Calculated properties

| Crystal | Space group | Case | Functional | Computed band gap [eV] |
|---|---|---|---|---|
| BaSn2O3 | C2/c | (110) surface, 15.0 Å film | HSE06 | 1.6 |
| AlCuPt (11-20) surface | P-3m1 | 8.5 Å film | HSE06 | 0.0 |
| La2MgO4 (110) surface | Cmce | 10.0 Å film | HSE06 | 4.3 |
| Mo6W3V2Nb (010) surface | Cmmm | 9.4 Å film | r2SCAN | 0.0 |